Simulation summary

Formula  Functional  Remark  lg(k∞/s⁻¹) at T = 200 °C  lg(k∞/s⁻¹) at T = 300 °C  lg(k∞/s⁻¹) at T = 400 °C
gas-phase reaction PH2(OtBu) → PH + tBuOH  transition-state theory on CCSD(T)//PBE0-D3(BJ)  not checked against measurements; the products need a change of spin  -15.1  -10.0  -6.4
the gas-phase reaction Hf(MeCp)2Me(OMe) → Hf(MeCp)2HMe + HCHO  transition-state theory on CCSD(T)//PBE0-D3(BJ)  not checked against measurements  -15.0  -10.2  -6.7
the gas-phase reaction SbH2Cl → SbH + HCl  transition-state theory on CCSD(T)//ωB97M-V  not checked against measurements; the products need a change of spin  -9.0  -5.0  -2.2
gas-phase reaction Sr(OiPr)2 → Sr(OH)(OiPr) + propene  transition-state theory on ωB97M(2)//PBE0-D3(BJ)  not checked against measurements  -15.5  -10.5  -6.9
the gas-phase reaction Sb(NiPr2)3 → Sb(NHiPr)(NiPr2)2 + propene  transition-state theory on ωB97M-V//PBE0-D3(BJ)  not checked against measurements  -16.7  -11.5  -7.8
gas-phase reaction GeH3(SiH3) → GeH2 + SiH4  transition-state theory on ωB97M-V//PBE0-D3(BJ)  not checked against measurements; the saddle lies below the separated products  -3.2  -0.2  1.8
gas-phase reaction Hf(nPr)4 → HfH(nPr)3 + propene  transition-state theory on r²SCAN-D4//PBE0-D3(BJ)  not checked against measurements; the saddle lies below the separated products  0.0  2.3  3.9
gas-phase reaction InMe2(nPr) → InHMe2 + propene  transition-state theory on PBE0-D3(BJ)  not checked against measurements  -3.1  -0.3  1.7
gas-phase reaction BiH2(NHtBu) → BiH2(NH2) + Me2C=CH2  transition-state theory on ωB97M(2)//PBE0-D3(BJ)  not checked against measurements  -15.4  -10.4  -6.8
the gas-phase reaction MoHCl4 → MoCl3 + HCl  transition-state theory on PBE0-D3(BJ)  not checked against measurements; the products need a change of spin  2.9  4.9  6.3
gas-phase reaction In(vinyl)Cl2 → InHCl2 + C2H2  transition-state theory on ωB97M(2)//PBE0-D3(BJ)  not checked against measurements  -15.4  -10.3  -6.7
the gas-phase reaction Mg(NEt2)2 → MgH(NEt2) + EtN=CHMe  transition-state theory on PBE0-D3(BJ)  not checked against measurements; the saddle lies below the separated products  -0.6  1.9  3.7
gas-phase reaction BiH2(OEt) → BiH2(OH) + C2H4  transition-state theory on ωB97M-V//PBE0-D3(BJ)  not checked against measurements  -14.7  -9.7  -6.2
gas-phase reaction SbH2(OiPr) → SbH + iPrOH  transition-state theory on CCSD(T)//PBE0-D3(BJ)  not checked against measurements; the products need a change of spin  -7.6  -4.0  -1.4
gas-phase reaction Zr(iPr)(NMe2)3 → ZrH(NMe2)3 + propene  transition-state theory on ωB97M-V//PBE0-D3(BJ)  not checked against measurements  -1.4  1.1  2.8
gas-phase reaction InCl2(NiPr2) → InHCl2 + iPrN=CMe2  transition-state theory on ωB97M-V//PBE0-D3(BJ)  not checked against measurements  -2.7  0.1  2.0